- Al3MgCa3Ge2 (P-62m): DFT (r2SCAN) Mg quadrupolar coupling constant CQ (absolute value) 2.37 MHz, position of the highest-frequency peak in the magnesium NQR spectrum 0.710 MHz, Vzz(Al) -1.12 ×10²¹ V/m², ηQ(Al) 0.31, Al quadrupolar coupling constant CQ (absolute value) 3.97 MHz, position of the highest-frequency peak in the aluminum NQR spectrum 1.17 MHz
- LaNi4Al (Cmmm): DFT (r2SCAN) Al quadrupolar coupling constant CQ (absolute value) 8.20 MHz, position of the highest-frequency peak in the aluminum NQR spectrum 2.22 MHz
- CuIrTa (Imm2): DFT (r2SCAN) Cu quadrupolar coupling constant CQ (absolute value) 3.06 MHz, position of the highest-frequency peak in the copper NQR spectrum 1.53 MHz
- GaCoTi4 (P4/mcc): DFT (r2SCAN) Co quadrupolar coupling constant CQ (absolute value) 24.1 MHz, position of the highest-frequency peak in the cobalt NQR spectrum 5.17 MHz, Vzz(Ga) 5.13 ×10²¹ V/m², ηQ(Ga) 0.00, Ga quadrupolar coupling constant CQ (absolute value) 21.2 MHz, position of the highest-frequency peak in the gallium NQR spectrum 10.6 MHz